formula & symmetry & system & theory & remark & result \\
\hline
orthorhombic ZrAl$_2$O$_5$ & Cmcm & - & PBEsol & - & mean electron effective mass 1.49 m_e \\
trigonal Zn$_4$S$_3$Se & P3m1 & neutral Se vacancy defect, 32-atom cell & HSE06@PBE & - & theoretical widest gap near the Fermi level 1.974 eV; theoretical gap between filled and empty levels 1.974 eV \\
monoclinic Sn$_2$SSe$_3$ & P2$_1$/m & free-standing 2D crystal, 2 layers & PBEsol+D3(BJ) & doubtful & mean electron effective mass 0.31 m_e \\
tetragonal PbSn$_5$La$_8$ & I$\bar{4}$ & - & PBEsol & - & volume 32.4 Å³/atom \\